formula	space group	theory	result
ScNiRhSi2	I-4m2	r²SCAN	states at the Fermi level per eV per atom of its element (Sc 3d) 0.79; states at the Fermi level per eV per atom of its element (Ni 3d) 0.63; states at the Fermi level per eV per atom of its element (Rh 4d) 0.60; states at the Fermi level per eV per atom of its element (Si 3p) 0.30
Nb5 Ti1	Cmmm	r²SCAN	states at the Fermi level per eV per atom of its element (Ti 3d) 1.95; states at the Fermi level per eV per atom of its element (Nb 4d) 1.28
Pd4Cu3Ge2	C2/m	r²SCAN	states at the Fermi level per eV per atom of its element (Pd 4d) 0.20; states at the Fermi level per eV per atom of its element (Cu 3d) 0.11; states at the Fermi level per eV per atom of its element (Ge 4s) 0.084; states at the Fermi level per eV per atom of its element (Ge 4p) 0.35
P1 S3 Sc6	P21/m	r²SCAN	states at the Fermi level per eV per atom of its element (Sc 3d) 0.80; states at the Fermi level per eV per atom of its element (P 3p) 0.053; states at the Fermi level per eV per atom of its element (S 3p) 0.044
Ni3 Zn1	Cmmm	r²SCAN	states at the Fermi level per eV per atom of its element (Ni 3d) 0.87; states at the Fermi level per eV per atom of its element (Zn 3d) 0.012
La4 Ni1 Sb1	P21/m	r²SCAN	states at the Fermi level per eV per atom of its element (La 5d) 0.85; states at the Fermi level per eV per atom of its element (La 4f) 0.085; states at the Fermi level per eV per atom of its element (Ni 3d) 0.20; states at the Fermi level per eV per atom of its element (Sb 5s) 0.015; states at the Fermi level per eV per atom of its element (Sb 5p) 0.10
Ca3 Cu1 Rh2	P4/mmm	r²SCAN	states at the Fermi level per eV per atom of its element (Rh 4d) 0.44; states at the Fermi level per eV per atom of its element (Cu 3d) 0.047; states at the Fermi level per eV per atom of its element (Ca 3d) 0.21
Ag1 Ta4 Te8	R-3m	r2SCAN+rVV10	states at the Fermi level per eV per atom of its element (Ag 4d) 0.027; states at the Fermi level per eV per atom of its element (Ta 5d) 1.31; states at the Fermi level per eV per atom of its element (Te 5s) 0.008; states at the Fermi level per eV per atom of its element (Te 5p) 0.21